Calculated properties

revPBE0 run on trigonal RaP2O6 (P-31m) finished: calculated band gap = 6.91 eV
HISS run on tetragonal Ta3Tl (P4/mmm), at 4.5 GPa finished: calculated band gap = 0.00 eV
EV93 run on trigonal MgAs2O6 (P-31m) finished: calculated band gap = 3.73 eV
mTASK run on GeSn3S7Se (P3m1), on the lattice of HfSn3S7Se finished: calculated band gap = 1.01 eV
DFT-HSE06 run on ZrNb2 (Fmmm) finished: calculated band gap = 0.00 eV
DSH run on monoclinic NiPtAg2O4 (P2/m), -1.5% uniaxial strain along [010] (remark: doubtful: the k-points may have missed a band edge, or a crossing of bands) finished: calculated band gap = 2.24 eV
DFT-HSE06 run on orthorhombic IrPt2Cu (Pmmm) finished: calculated band gap = 0.00 eV
DD-RSH-CAM run on trigonal MgZn2F6 (P-31m), at 8 GPa finished: calculated band gap = 11.95 eV
BEEF-vdW run on monoclinic InSb (P2_1/m) finished: calculated band gap = 0.00 eV; vs experiment: InSb (zincblende, F-43m): band gap 0.18 eV (298 K)
MN12-SX run on Al3PAs2 (Imm2) finished: calculated band gap = 2.19 eV
DFT-HSE06 run on hexagonal InSnSb (P6_3mc), -2.4% uniaxial strain along [0001] finished: calculated band gap = 0.00 eV
HISS run on rhombohedral Hf2Ti2Ru (R-3m) finished: calculated band gap = 0.00 eV